DFT results

Compound & Space group & System & Theory & Remark & Result \\
\hline
H-covered Si(100)-(2×1) at 1 ML (one H per dimer atom) & - & reaction Si-H* + HfI4 → Si-HfI3* + HI (ligand exchange on a hydrogen-ended surface), 1.18 nm² slab cell & transition-state theory on r2SCAN+rVV10 & not checked against measurements & log10(k/s⁻¹) from the adsorbed state at 300 °C -1.3; log10(k/s⁻¹) from the adsorbed state at 400 °C 0.9 \\
CO2 on α-cristobalite SiO2(101) with 4.9 single silanols per nm² & - & adsorbed as the whole molecule, 0.61 per square nanometre & r2SCAN+rVV10 & - & O-H(surf)···O hydrogen bond length (shortest, H···O) 1.99 Å; maximum change in C–O bond length upon adsorption 0.002 Å \\
HfO4Zr & Cmmm & Ge_Hf & DFT (r2SCAN) & - & Bader charge on Ge for defect charge state q = 0 2.51 e; Bader charge on Ge for defect charge state q = -2 1.44 e \\
surface reaction SiBr2N(CH3)2_ads → N(CH3)2_ads + SiBr2_ads on tetragonal WSi2(112), Si termination & - & - & harmonic transition-state theory on r2SCAN+rVV10//rev-vdW-DF2 & the same calculation in rev-vdW-DF2 missed its lab check on barriers & 200 °C forward rate constant, log10(k/s⁻¹) 10.2; 300 °C forward rate constant, log10(k/s⁻¹) 10.8; 400 °C forward rate constant, log10(k/s⁻¹) 11.1; log₁₀(k_−1/s⁻¹), reverse step, per site with θ = 1 for each reacting adsorbate, T = 300 °C 9.7 \\
R3m InGaZnO4 with 11.1% of the Zn atoms replaced by Zr (1.4×10²¹ cm⁻³) & - & Ga and Zn on separate crystal planes, periodically arranged neutral dopants, cell fixed to the undoped r2SCAN one, spin-orbit interaction omitted & LAK on r2SCAN geometries & not checked against measurements & E_F − E_C 1.793 eV \\
a-InGaZnO4 at a low density of 5.24 g/cm³ & - & In atom (bonded to 6 O; to 5 O without the defect; 3.34 Å from the defect) at an O vacancy (charge +2; the missing O was bonded to 2 In and 2 Zn; nearest metals Zn at 2.3 Å, In at 2.5 Å, Zn at 3.1 Å, Ga at 3.3 Å and In at 3.3 Å) & LAK on r2SCAN geometries & such values missed their lab check, which had only other elements; a learned potential made the glass & ¹¹⁵In nuclear quadrupole coupling constant (C_Q) 304 MHz \\
Ta2N & P-31m & Co on N's site, the lowest of the inequivalent sites & optB86b-vdW on r2SCAN geometries & not checked against measurements & dissolution energy of Co with bulk Co and N2 as reference states 5.64 eV \\
the gas-phase reaction W(vinyl)F5 → WF5 + vinyl & - & - & a collision-limit estimate on r2SCAN-D4//PBE0-D3(BJ) & not checked against measurements & common logarithm of an upper bound on the high-pressure-limit rate constant in s⁻¹ at 200 °C -7.6; common logarithm of an upper bound on the high-pressure-limit rate constant in s⁻¹ at 300 °C -2.8; common logarithm of an upper bound on the high-pressure-limit rate constant in s⁻¹ at 400 °C 0.5 \\